Calculated properties

Task: estimate the GGA-PBEsol result for a neutral Ti_In center in Ti3In (space group Pm-3n, No. 223) (in the indium-rich limit, using a cell of 32 atoms).
Answer: formation enthalpy 1.12 eV